Task: estimate the r²SCAN result for an O atom (bonded to 1 Ga and 2 Zn; to 1 In, 1 Ga and 2 Zn without the defect; 3.56 Å from the defect) at interstitial H (charge -1; as a hydroxyl; nearest metals In at 2.5 Å, In at 2.5 Å, In at 2.7 Å, Zn at 2.8 Å and Zn at 2.8 Å) in a-InGaZnO4 cooled at a rate of 3 × 10¹² K/s (remark: such values missed their lab check; a learned potential made the glass; it may ionize in a larger cell; metals trap two of the electrons, and in HSE06 such forms are almost never as stable as charge +1; includes a lasting rearrangement of the glass).
Answer: C_Q (e²qQ/h) of ¹⁷O -6.02 MHz and electric field gradient asymmetry parameter 0.73

Q: What does harmonic transition-state theory on optB88-vdW//rev-vdW-DF2 give for the reaction Mo(C6H6)2* + O* → Mo(C6H6)* + cyclo[CH(O)CHCHCHCHCH]* on Mo(321) (remark: the same calculation in rev-vdW-DF2 missed its lab check on barriers; a much lower path may exist; only an estimate, as no saddle converged)?
A: The log10 of the forward rate constant in s⁻¹ at 200 °C, per site at unit coverages is -7.5, the log10 of the forward rate constant in s⁻¹ at 300 °C, per site at unit coverages is -3.9, the log10 of the forward rate constant in s⁻¹ at 400 °C, per site at unit coverages is -1.3 and the log₁₀(k_−1/s⁻¹), reverse step, per site with θ = 1 for each reacting adsorbate, T = 300 °C is 0.8.

Q: What does PBE0-D3(BJ)//ωB97X-D3(BJ) give for the gas-phase electron-impact dissociative ionization SeOBr2 + e⁻ → Br⁺ + SeOBr + 2e⁻ (remark: not checked against measurements)?
A: The thermochemical threshold at 0 K is 13.47 eV.

Q: What does r²SCAN give for an In atom (bonded to 6 O; 3.84 Å from the defect) at interstitial H (charge +1; as a hydroxyl; nearest metals Zn at 2.4 Å, In at 2.4 Å, In at 2.7 Å, In at 2.8 Å and In at 3.0 Å) in non-crystalline In–Ga–Zn oxide with [In]:[Ga]:[Zn] = 4:2:3 (remark: such values missed their lab check, which had only other elements; a learned potential made the glass)?
A: The ¹¹⁵In quadrupole coupling C_Q (eQV_zz/h) is -158 MHz and the electric field gradient asymmetry parameter is 0.79.

Q: What does r²SCAN give for an O atom (bonded to 2 In and 2 Zn; 3.74 Å from the defect) at an O vacancy holding two H (charge 0; as two H on metals; the missing O was bonded to 3 In and 1 Zn; nearest metals In at 2.1 Å, Zn at 2.3 Å, In at 2.5 Å, In at 2.6 Å and Zn at 3.4 Å) in non-crystalline In–Ga–Zn oxide with [In]:[Ga]:[Zn] = 1:1:2 (remark: such values missed their lab check; a learned potential made the glass; includes a lasting rearrangement of the glass)?
A: The C_Q (e²qQ/h) of ¹⁷O is -1.74 MHz and the electric field gradient asymmetry parameter is 0.73.

Q: What does ωB97M(2) with measured sublimation enthalpies and rev-vdW-DF2's formation energy of the solid give for the reaction 3 Mo(C6H6)2(g) + SiH3N(CH3)2(g) → Mo3Si(s) + 6 C6H6(g) + CH3NCH2(g) + 2 H2(g) (remark: the same calculation in ωB97M-V missed its lab check)?
A: The ΔrH(298 K) is -3.85 eV.

Q: What does HSE06-D3(BJ)//r2SCAN+rVV10 give for the reaction [C4H9S]* + HfCp2Me2 → Me* + [C4H9S]Hf(C5H5)2Me (HfCp2Me2 = bis(cyclopentadienyl)dimethylhafnium) at a full inhibitor layer of butanethiol (bound by BuSH + OH* → C4H9S* + H2O; 3.3 per nm²), less one molecule per cell, on amorphous HfO2 with 6.7 OH per 100 Å² of surface (1.19 nm² supercell) (remark: not checked against measurements; an unconfirmed saddle; one patch of a glass that a learned potential made)?
A: The ETS − E(separated reactants) is 0.26 eV and the energy barrier with respect to the adsorbed state is 1.17 eV.

Task: estimate the r2SCAN ΔSCF on r2SCAN+rVV10 geometries result for a Hf atom (bonded to 4 Br, and to 2 N of the surface) of intact adsorbed HfBr4 on amorphous Si3N4 surface with 4.3 NH2 and 4.3 NH groups per nm² (areal coverage of 0.86 per square nanometer) (remark: not checked against measurements; one small patch, and a learned potential made the glass; the surface is metastable, as it has a lower form; at best metastable, as a reacted form is lower; less sure, as electrons probably drifted into a level that the hole pulls down; less sure for a transition metal in a compound).
Answer: Hf 4f7/2 CLS relative to Hf coordinated to 4 Br in an isolated HfBr4 molecule -2.78 eV and electronic relaxation part of the hafnium 4f7/2 XPS shift, referenced to Hf attached to 4 Br in HfBr4 vapour -1.17 eV

Q: What does transition-state theory on r2SCAN+rVV10 give for the reaction Si3H8(g) + H* → SiH3* + Si2H6(g) (exchange with a surface group; the two bonds swap partners) at a surface Ge atom on H-passivated Ge(111) (1.25 nm² surface cell) (remark: not checked against measurements)?
A: The log10 of the rate in s⁻¹ per unoccupied site for gas-phase reactant at 1 Torr crossing the barrier at 300 °C is -14.7, the log10 of the rate in s⁻¹ per unoccupied site for gas-phase reactant at 1 Torr crossing the barrier at 400 °C is -12.2, the log10 of the rate in s⁻¹ per unoccupied site for gas-phase reactant at 1 Torr crossing the barrier at 500 °C is -10.4, the base-10 logarithm of the rate constant (s⁻¹) at 300 °C, with the adsorbed state as the initial state is -5.4, the base-10 logarithm of the rate constant (s⁻¹) at 400 °C, with the adsorbed state as the initial state is -2.7 and the base-10 logarithm of the rate constant (s⁻¹) at 500 °C, with the adsorbed state as the initial state is -0.7.

Q: What does PBEsol on HSE06 geometries give for a substitutional La impurity at the Hf site (LaHf) in HfZrO4 in Pc (spin-3/2 center of approximate C1 symmetry in the +2 charge state, polar o-phase, Hf and Zr ordered on alternate (001) planes) (remark: a lower, rearranged state exists; the defect's images may have set the spin's place)?
A: The total spin population on the Hf atoms is -0.04 electrons, the total spin population on the La atoms is 0.05 electrons, the total spin population on the O atoms is 3.02 electrons and the total spin population on the Zr atoms is -0.03 electrons.

Q: What does HSE06 on r2SCAN geometries give for an O atom (neighbours Ga at 1.84 Å (which has 4 O), Ga at 1.87 Å (4 O), Ga at 1.88 Å (4 O); 2.75 Å from the defect) at interstitial H (charge -1; as H on metal; nearest metals Ga at 1.8 Å, Zn at 1.9 Å, In at 2.0 Å, Ga at 3.3 Å and Zn at 3.7 Å) in non-crystalline In–Ga–Zn oxide with [In]:[Ga]:[Zn] = 2:2:1 (remark: such values missed their lab check; a learned potential made the glass; usually not the lowest form at this charge)?
A: The C_Q (e²qQ/h) of ¹⁷O is 5.49 MHz and the electric field gradient asymmetry parameter is 0.10.

Q: What does PBE0-D3(BJ) give for the gas-phase reaction SiH3(iPr) → SiH4 + propene?
A: The magnitude of the imaginary vibrational frequency at the first-order saddle point is 1095 cm⁻¹, the TS C-H bond distance (cleaving bond) is 1.584 Å, the TS Si-C bond distance (cleaving bond) is 2.205 Å and the RTS(Si-H) for bond formation is 1.610 Å.

Q: What does RPBE//r2SCAN+rVV10 give for the reaction AlBr2* + F* + SiBr4(g) → AlBr3* + SiFBr3(g) at a top Al atom (originally bonded to 5 F) on AlF3 in the amorphous phase (1.39 nm² surface cell) (remark: not checked against measurements; a state may be metastable; one site of one small amorphous model)?
A: The reaction energy of the ligand's uptake is 0.81 eV.

Task: estimate the scalar-relativistic r2SCAN result for an isolated pair of neutral Al and Rb atoms (lowest electronic state found).
Answer: highest occupied molecular orbital energy at a separation of 1.1 Å -3.06 eV, highest occupied molecular orbital energy at a separation of 1.2 Å -3.02 eV, highest occupied molecular orbital energy at a separation of 1.3 Å -3.05 eV, highest occupied molecular orbital energy at a separation of 1.4 Å -3.09 eV, highest occupied molecular orbital energy at a separation of 1.5 Å -3.13 eV and highest occupied molecular orbital energy at a separation of 1.6 Å -3.14 eV

Q: What does r2SCAN+rVV10 give for TaBr5 adsorbed on hydroxylated α-Al2O3(0001), with 15.3 bridging OH per nm² (coverage 0.73 per nm², intact) (remark: not checked against measurements; at best metastable, as a reacted form is lower in r2SCAN+rVV10; a bond of the surface opens)?
A: The energy of adsorption, negative when adsorption is favorable is -1.22 eV.

Task: estimate the DD-PBE0 on HSE06 geometries result for a substitutional As impurity at the Al site (AsAl) in wurtzite AlN in P6_3mc (charge -1, spin 1/2, about Cs symmetry, nucleus: As with 2 N at 1.95 Å, part of the defect and with the most spin) (remark: this charge is never the stable one).
Answer: ⁷⁵As nuclear quadrupole coupling constant -175 MHz and spin-up minus spin-down electron count in the atom's Voronoi cell 0.470 electrons